InGaZnO<sub>4</sub> quenched into the amorphous state at 3 K ps⁻¹, In atom (neighbours O at 2.16, 2.19, 2.20, 2.21 and 2.24 Å; H at 1.89 Å; nearest metal Ga at 3.09 Å; 1.89 Å from the defect) at interstitial H (charge -1; as H on metal; nearest metals In at 1.9 Å, In at 2.0 Å, Ga at 2.7 Å, Ga at 2.8 Å and Zn at 3.0 Å) by HSE06 on r²SCAN geometries (remark: such values missed their lab check, which had only other elements; a learned potential made the glass; usually not the lowest form at this charge) => ¹¹⁵In nuclear quadrupole coupling constant (C_Q) -204 MHz, EFG tensor asymmetry 0.56